S3Sc4Se (Pm-3m), Ti_Sc center (next to 6 S), 1 out of 16 by mBEEF → DOS within ~0.4 eV of E_F 0.615 states/eV per atom